1. amorphous form of InGaZnO4, Zn atom (bonded to 4 O; 3.59 Å from the defect) at interstitial H (charge -1; as H on metal; nearest metals Ga at 1.6 Å, Zn at 1.7 Å, In at 2.9 Å, Zn at 3.0 Å and Zn at 3.5 Å): LAK on r²SCAN geometries (remark: such values missed their lab check; a learned potential made the glass; usually not the lowest form at this charge; includes a lasting rearrangement of the glass) QCC C_Q for Zn-67 28.0 MHz
2. amorphous In-Ga-Zn oxide (In:Ga:Zn = 1:1:2), Zn atom (bonded to 6 O; to 5 O without the defect; 2.51 Å from the defect) at interstitial H (charge -1; as a hydroxyl; nearest metals Zn at 2.5 Å, Zn at 2.5 Å, Zn at 2.6 Å, Ga at 2.7 Å and In at 2.8 Å): LAK on r²SCAN geometries (remark: such values missed their lab check; a learned potential made the glass; metals trap two of the electrons, and in HSE06 such forms are almost never as stable as charge +1; includes a lasting rearrangement of the glass) QCC C_Q for Zn-67 19.9 MHz
3. In-Zn-O in the amorphous phase (In:Zn at. ratio 1:3), Zn atom (neighbours O at 1.97, 1.99, 2.00 and 2.05 Å; nearest metal Zn at 2.96 Å; 3.71 Å from the defect) at an O vacancy (charge +2; the missing O was bonded to 3 In and 1 Zn; nearest metals Zn at 1.7 Å, In at 2.6 Å, In at 2.7 Å, In at 2.8 Å and Zn at 3.2 Å): LAK on r²SCAN geometries (remark: such values missed their lab check; a learned potential made the glass; includes a lasting rearrangement of the glass) QCC C_Q for Zn-67 -18.6 MHz, EFG asymmetry parameter η 0.76
4. amorphous In-Ga-Zn-O (In:Ga:Zn = 2:1:1), Zn atom (bonded to 4 O at 1.89 to 2.05 Å), quenched, defect-free, sample ID 7: LAK on r²SCAN geometries (remark: such values missed their lab check; a learned potential made the glass) QCC C_Q for Zn-67 25.0 MHz
5. amorphous In-Ga-Zn-O (In:Ga:Zn = 1:3:6), Zn atom (bonded to 4 O; 3.57 Å from the defect) at an O vacancy holding one H (charge +1; as H on metal; the missing O was bonded to 1 In, 1 Ga and 2 Zn; nearest metals Ga at 1.9 Å, Zn at 2.0 Å, Zn at 2.4 Å, In at 2.8 Å and Zn at 3.6 Å): LAK on r²SCAN geometries (remark: such values missed their lab check; a learned potential made the glass) QCC C_Q for Zn-67 18.1 MHz